Calculated properties

According to LDA, SeS (C2) (remark: doubtful) has an electron effective mass m* of 0.55 m_e. At the DD-PBE0 level, YInC3N6 (Cm) shows a theoretical min. direct gap of 3.479 eV and a median optical transition energy E_med of 8.306 eV. At the r2SCAN level, HfSe3 (P21/m) shows a median optical transition energy E_med of 4.476 eV. At the MS-B86bl level, BaAu3Ge (I4mm) (remark: doubtful: it includes the strain energy of another functional's geometry) shows an E_form of -0.56 eV atom⁻¹. At the r2SCAN level, Co2CuAl (P4/mmm) (remark: doubtful: it includes the strain energy of another functional's geometry) shows an E_form of -0.11 eV atom⁻¹. According to MACE-MPA-0 (machine-learned potential), Hf5RhCo4 (P4/mmm) (remark: without LO-TO splitting) has a maximum zone-center phonon frequency (no LO-TO splitting) of 152 cm-1. According to PBEsol, Mg7FeO8 (P4/mmm) has a density of states within about 0.4 eV of the Fermi energy of 0.184 states/eV per atom, a DOS spin polarization near EF of -87.13 % and a maximum local spin moment of 3.493 Bohr magnetons. According to PBEsol, CaMgOS (P63mc) has an average volume per atom of 17.8 Å^3/atom. According to PET-OMat-S (machine-learned potential), Al4B3As7 (Imm2) has a ΘD (elastic) of 456.8 K. According to PBEsol, In2Al4N3P3 (Cm) has a theoretical bandgap energy of 0.00 eV. According to DD-r2SCANH, RaMnTeO6 (P312) (at p = 4 GPa) has a net magnetization of 0.33 μB/atom. According to HISS, MoW3S7Te (P3m1) has a theoretical bandgap energy of 0.74 eV.